clean molybdenum (110) versus OH-terminated amorphous SiO₂ (4.1 OH/nm²), initial uptake of Mo(CO)6 after the inhibitor butylamine (100 Pa; a full layer wherever it stays), precursor pressure of 10 Pa by transition-state theory on rev-vdW-DF2//r2SCAN+rVV10 (no better than guessing on published processes) (remark: this method missed its lab check on sticking probabilities; first steps on ideal surfaces, not a film's selectivity; one patch of a glass that a learned potential made; the slab has a lower form; this approach missed its lab check on selectivity) -> log10 of the uptake rate on Mo(110) over that on SiO2 (150 °C) -35.5
cleavage of the NiCl–OH bond in gas-phase NiCl(OH) by B2GP-PLYP-D3(BJ)//ωB97X-D3(BJ) (remark: not checked against measurements; spin-contaminated; an electronic state is unsure) -> bond dissociation energy at 0 K 4.24 eV
wurtzite AlN alloyed with Sc at 16.7% of the cation sites, (0001) film, in-plane biaxial strain +2%, a single quasi-random Al₄₀Sc₈N₄₈ configuration by r2SCAN+rVV10 (remark: not checked against measurements) -> lattice constant a 3.244 Å, lattice constant c 4.902 Å
formation of the SiOBr⁺/Cl⁻ ion pair in electron collisions with free SiOClBr molecules by PBE0-D3(BJ)//ωB97X-D3(BJ) (remark: not checked against measurements) -> thermochemical threshold energy at 0 K 9.85 eV